Calculated properties

clean cubic TaN(100) in a distorted geometry, surface N atom (bonded to 5 Ta, and to W of the adsorbate; 0.5 Å below the adsorbate-free surface's top heavy atom) beside intact adsorbed WF6, coverage 0.65 per nm² / r2SCAN+rVV10 (remark: the thin slab distorts; the surface is metastable, as it has a lower form; a lower magnetic state wasn't used; a bond of the surface opens) / shortest bond length N-Ta 2.24 Å / longest bond length N-Ta 2.35 Å / bond length N-W (to the adsorbate) 2.20 Å